{"formula": "Zn5Ag4Ca2", "sg": "#69", "xc": "r2SCAN", "states at the Fermi level per eV per atom of its element (Ca 3d)": 0.63, "states at the Fermi level per eV per atom of its element (Ag 4d)": 0.034, "states at the Fermi level per eV per atom of its element (Zn 3d)": 0.006}
{"formula": "NiNd2B10", "sg": "#55", "xc": "r2SCAN", "states at the Fermi level per eV per atom of its element (Nd 5d)": 0.30, "states at the Fermi level per eV per atom of its element (Ni 3d)": 0.43, "states at the Fermi level per eV per atom of its element (B 2p)": 0.095}
{"formula": "Mn8Mo3Nb", "sg": "#156", "xc": "r2SCAN", "states at the Fermi level per eV per atom of its element (Nb 4d)": 0.52, "states at the Fermi level per eV per atom of its element (Mo 4d)": 0.64, "states at the Fermi level per eV per atom of its element (Mn 3d)": 0.43}
{"formula": "Zn2Au5Mg", "sg": "#42", "xc": "r2SCAN", "states at the Fermi level per eV per atom of its element (Au 5d)": 0.076, "states at the Fermi level per eV per atom of its element (Zn 3d)": 0.005}